| Compound | System | Functional | Remark | Barrier to permeation (highest point of the easiest path through the glass, relative to the free gas) [eV] | Barrier to diffusion (highest point of the easiest path through the glass, relative to the lowest site) [eV] |
|---|---|---|---|---|---|
| a-C:H (36 at.% H, C₉₆H₅₄) | one NH3 molecule, at the diffusion bottleneck of one model cell, within a ring of 27 carbon atoms, centred 1.45 Å from the nearest atom of the undistorted glass, with a closest contact of 1.68 Å between H and H | r2SCAN on r2SCAN+rVV10 geometries | not checked against measurements; the glass is a bond-switching model; for the intact gas, which may also react with the glass | 1.81 | 1.61 |